{"formula": "clean TiN(100)", "case": "reaction [C4H6O2]H* + RuO4 → [C4H6O2]ORuO2(OH)* at a full inhibitor layer of butanoic acid (bound by nPrCOOH → C4H7O2* + ½ H2; 5.6 per nm²), 1.78 nm² of surface per supercell", "xc": "r²SCAN+rVV10", "remark": "an unconfirmed saddle", "reacting H-O distance at the transition state [Å]": 0.99, "reacting C-O distance at the transition state [Å]": 2.14, "reacting C-H distance at the transition state [Å]": 2.07}